Calculations on WOCl4 adsorbed on a full inhibitor layer of aniline (bound by aniline → C6H6N* + ½ H2; 4.5 per nm²) on bare TiN(100) slab (1.78 nm² supercell) with r2SCAN+rVV10 (remark: not checked against measurements; the adsorbed precursor is ionized, so this holds only at about one per cell) yield an adsorption energy of the intact molecule, negative when bound of -0.97 eV.
With transition-state theory on r2SCAN+rVV10, we obtain for HfCl4 adsorbed on a full inhibitor layer of butylamine (bound by BuNH2 + OH* → C4H10N* + H2O; 4.2 per nm²) on a-HfO2 with a surface OH coverage of 6.7 per nm² (1.19 nm² supercell) (remark: not checked against measurements; it binds more strongly between the inhibitors; one patch of a glass that a learned potential made; rates may be too high at low temperature; with estimated vibrations) an Arrhenius parameter E_a of molecular desorption at 250 °C of 0.76 eV, a log₁₀ of the Arrhenius prefactor for desorption of the intact molecule, in s⁻¹, at 250 °C of 18.2, a base-10 logarithm of the rate constant for desorption of the intact molecule in s⁻¹ at 150 °C of 9.1, a base-10 logarithm of the rate constant for desorption of the intact molecule in s⁻¹ at 250 °C of 10.9 and a base-10 logarithm of the rate constant for desorption of the intact molecule in s⁻¹ at 350 °C of 12.0.
Calculations on the reaction O-H* + Ru(tmm)(CO)3 → O-Ru(CO)3(tmm·H)* (Ru(tmm)(CO)3 = tricarbonyl(trimethylenemethane)ruthenium) at a full inhibitor layer of octylphosphonic acid (bound by OctPO3H2 + OH* → PC8H18O3* + H2O; 4.1 per nm²), less one molecule per cell, on a-SiO2 with a surface OH coverage of 4.1 per nm² (1.45 nm² supercell) with r2SCAN+rVV10 (remark: an unconfirmed saddle; one patch of a glass that a learned potential made; the reference layer relaxed to a lower form; the slab has a lower form) yield a H–C distance between the reacting atoms in the transition state of 1.29 Å, a Ru–O distance between the reacting atoms in the transition state of 3.39 Å, an O–H distance between the reacting atoms in the transition state of 1.42 Å and a Ru–C distance between the reacting atoms in the transition state of 2.41 Å.
Calculations on tricarbonyl(trimethylenemethane)ruthenium adsorbed on a full inhibitor layer of (dimethylamino)dimethyl(octyl)silane (bound by SiMe2(nOct)(NMe2) → SiC12H28N* + ½ H2; 1.9 per nm²) on bare Ru(0001) surface (1.57 nm² supercell) with optB88-vdW//r2SCAN+rVV10 (remark: not checked against measurements; it binds more strongly between the inhibitors) yield an adsorption energy of the intact molecule, negative when bound of -1.17 eV.
With r2SCAN+rVV10, we obtain for the reaction Hf(NMe2)4 → C8H23HfN4* + H* (by C-H scission; Hf(NMe2)4 = tetrakis(dimethylamido)hafnium) at a full inhibitor layer of (3-aminopropyl)triethoxysilane (bound by APTES → SiC7H18NO2* + C2H5O*; 1.3 per nm²), less one molecule per cell, on bare W(110) surface (1.48 nm² supercell) (remark: not checked against measurements) a reaction energy from the separated reactants to the adsorbed products of -3.34 eV.
With rev-vdW-DF2//r2SCAN+rVV10, we obtain for the reaction [C8H17O3P]H* + HfCp(NMe2)3 → [C8H17O3P]Hf(C5H5)(NMe2)2* + HNMe2 (HfCp(NMe2)3 = (cyclopentadienyl)tris(dimethylamido)hafnium) at a full inhibitor layer of octylphosphonic acid (bound by OctPO3H2 → PC8H18O3* + ½ H2; 5.4 per nm²), less one molecule per cell, on bare Cu(111) surface (1.48 nm² supercell) (remark: not checked against measurements; a structure isn't fully relaxed; the reference layer relaxed to a lower form; the top may be a constrained point on the way into the layer) an E_TS relative to the separated reactants of 3.84 eV.